First-principles data

Crystal, Symmetry, Functional, Mean distance from O to its nearest neighbour [Å], Mean distance from S to its nearest neighbour [Å]
Li2CS2O, Cc, PBEsol, 1.294, 1.721